α-cristobalite SiO<sub>2</sub>(101) slab with 4.9 single Si–OH groups per square nanometer of surface, reaction O-Zr(C5H5)(NMe2)2* + H2O2 → O-Zr(C5H5)(NMe2)(OOH)* + HNMe2 (co-reactant's ligand exchange; following O-H* + ZrCp(NMe2)3 → O-Zr(C5H5)(NMe2)2* + HNMe2; the grafted Zr is bonded to one O of the surface), in-plane supercell area of 1.63 nm²; transition-state theory on HSE06-D3(BJ)//r2SCAN+rVV10 (remark: r2SCAN+rVV10 missed its lab check on barriers; a barrierless path may exist; a lower path may exist); log10 of the rate of crossing the barrier in s⁻¹ (from the gas at 1 Torr, per free site, 100 °C): 4.2; log10 of the rate of crossing the barrier in s⁻¹ (from the gas at 1 Torr, per free site, 200 °C): 3.5; log10 of the rate of crossing the barrier in s⁻¹ (from the gas at 1 Torr, per free site, 300 °C): 3.0; log10 of the rate of crossing the barrier in s⁻¹ (from the gas at 1 Torr, per free site, 400 °C): 2.6